* bixbyite In2O3 [Ia-3], substitutional manganese on the indium site: the study of a defect (r2SCAN, along one configuration coordinate) full width at half-maximum (FWHM) of the defect-related PL band at 300 K 0.59 eV, HR factor of the defect 21.0
* SiSe2 [P21/c], Pb on Se's site: the study of a defect (r2SCAN+rVV10, along one configuration coordinate) full width at half-maximum (FWHM) of the defect-related PL band at 300 K 0.38 eV, HR factor of the defect 22.4
* orthorhombic Ag2S3 [Fdd2], substitutional germanium on the sulfur site: the study of a defect (r2SCAN+rVV10, along one configuration coordinate) full width at half-maximum (FWHM) of the defect-related PL band at 300 K 0.25 eV, HR factor of the defect 7.7
* trigonal Hf2CN4 [P-3m1], substitutional vanadium on the hafnium site: the study of a defect (r2SCAN, along one configuration coordinate) full width at half-maximum (FWHM) of the defect-related PL band at 300 K 0.60 eV, HR factor of the defect 12.9
* α-Mg2SiO4, substitutional thallium on the magnesium site: the study of a defect (r2SCAN, along one configuration coordinate) full width at half-maximum (FWHM) of the defect-related PL band at 300 K 0.77 eV, HR factor of the defect 17.7
* zinc-blende AlP [F-43m], substitutional cobalt on the aluminum site: the study of a defect (r2SCAN, along one configuration coordinate) full width at half-maximum (FWHM) of the defect-related PL band at 300 K 0.30 eV, HR factor of the defect 5.5
* triclinic Sb8Se9S3 [P-1], substitutional palladium on the antimony site: the study of a defect (r2SCAN+rVV10, along one configuration coordinate) full width at half-maximum (FWHM) of the defect-related PL band at 300 K 0.27 eV, HR factor of the defect 12.5
* trigonal Ge3N4 [P31c], substitutional manganese on the germanium site: the study of a defect (r2SCAN, along one configuration coordinate) full width at half-maximum (FWHM) of the defect-related PL band at 300 K 0.55 eV, HR factor of the defect 8.7
* monoclinic Cd2Mg2TeSe3 [C2], substitutional arsenic on the selenium site: the study of a defect (r2SCAN+rVV10, along one configuration coordinate) full width at half-maximum (FWHM) of the defect-related PL band at 300 K 0.34 eV, HR factor of the defect 14.4
* Cd5Se4S [P3m1], Ag on Cd's site: the study of a defect (r2SCAN+rVV10, along one configuration coordinate) full width at half-maximum (FWHM) of the defect-related PL band at 300 K 0.24 eV, HR factor of the defect 8.9
* tetragonal AgLaCa2F8 [I4/mmm], substitutional selenium on the fluorine site: the study of a defect (r2SCAN, along one configuration coordinate) full width at half-maximum (FWHM) of the defect-related PL band at 300 K 0.63 eV, HR factor of the defect 28.7
* Zn2SiO4-I, substitutional chromium on the silicon site: the study of a defect (r2SCAN, along one configuration coordinate) full width at half-maximum (FWHM) of the defect-related PL band at 300 K 0.71 eV, HR factor of the defect 10.0
* cubic V2TiO7 [Pa-3], substitutional gallium on the titanium site: the study of a defect (r2SCAN, along one configuration coordinate) full width at half-maximum (FWHM) of the defect-related PL band at 300 K 0.61 eV, HR factor of the defect 9.4
* orthorhombic V2Mg3O8 [Cmce], substitutional silver on the magnesium site: the study of a defect (r2SCAN, along one configuration coordinate) full width at half-maximum (FWHM) of the defect-related PL band at 300 K 0.60 eV, HR factor of the defect 10.6
* tetragonal YOF, substitutional calcium on the yttrium site: the study of a defect (r2SCAN, along one configuration coordinate) full width at half-maximum (FWHM) of the defect-related PL band at 300 K 0.74 eV, HR factor of the defect 31.3
* cubic SnBi12O20 [I23], substitutional gallium on the tin site: the study of a defect (r2SCAN, along one configuration coordinate) full width at half-maximum (FWHM) of the defect-related PL band at 300 K 0.53 eV, HR factor of the defect 15.2